With DFT-PBEsol, we obtain for the (001) surface of Ni2SeTe2 (P-1) (9.9 Å film) a near-Fermi-level density of states (DOS, window half-width ≈ 0.2 eV) of 0.659 states/eV per atom. Calculations on the (101) surface of V8Au (I4/mmm) (11.6 Å film) with DFT-PBEsol yield a near-Fermi-level density of states (DOS, window half-width ≈ 0.2 eV) of 1.240 states/eV per atom. Calculations on half-Heusler HfRuSb with HISS yield a near-Fermi-level density of states (DOS, window half-width ≈ 0.2 eV) of 0.905 states/eV per atom and a Fermi velocity averaged over the Fermi surface of 3.903 10⁵ m/s. Calculations on the (110) surface of Sc3Ni2Ga (P4/mmm) (4.5 Å film) with DFT-r2SCAN (remark: doubtful) yield a near-Fermi-level density of states (DOS, window half-width ≈ 0.2 eV) of 0.846 states/eV per atom. With DFT (LDA), we obtain for ZrPdNiSn (F-43m) a near-Fermi-level density of states (DOS, window half-width ≈ 0.2 eV) of 0.527 states/eV per atom and a Fermi velocity averaged over the Fermi surface of 4.084 10⁵ m/s. Calculations on the (10-10) surface of MgAu4CuAl2 (R-3m) (6.4 Å film) with vdW-DF-cx (remark: doubtful: the cells may differ in a second way, such as a distortion that only some of them made, so their differences needn't come from the stated change) yield a near-Fermi-level density of states (DOS, window half-width ≈ 0.2 eV) of 0.304 states/eV per atom. Calculations on the (100) surface of PdIn2 (I4/mcm) (6.5 Å film) with r²SCAN+D3(BJ) (remark: doubtful) yield a near-Fermi-level density of states (DOS, window half-width ≈ 0.2 eV) of 0.437 states/eV per atom. Calculations on a (110) slab of AuZnGe (F-43m) (8.6 Å film) with DFT-HSE06 (remark: doubtful) yield a near-Fermi-level density of states (DOS, window half-width ≈ 0.2 eV) of 0.353 states/eV per atom. With DFT (LDA), we obtain for a 2D form of TaSe2 (Cmce) (2 layers) a near-Fermi-level density of states (DOS, window half-width ≈ 0.2 eV) of 0.851 states/eV per atom. With DFT-HSE06, we obtain for a (11-20) slab of BaAuGe (P-6m2) (11.1 Å film) a near-Fermi-level density of states (DOS, window half-width ≈ 0.2 eV) of 0.594 states/eV per atom. Calculations on a (11-20) slab of LaPdAuAg (R3m) (11.5 Å film) with TM yield a near-Fermi-level density of states (DOS, window half-width ≈ 0.2 eV) of 0.475 states/eV per atom. With HSE03, we obtain for a (010) slab of Hf3Zr6N (Cmc2_1) (8.4 Å film) a near-Fermi-level density of states (DOS, window half-width ≈ 0.2 eV) of 0.775 states/eV per atom.